Simulation summary

The point defect Bi_Sn in rutile tin dioxide (charge 0, spin 1/2, about D2h symmetry) was studied in DD-PBE0 on HSE06 geometries, where its net spin magnetization summed over all Bi sites equals 0.22 electrons, its net spin magnetization summed over all O sites equals 0.74 electrons and its net spin magnetization summed over all Sn sites equals 0.04 electrons.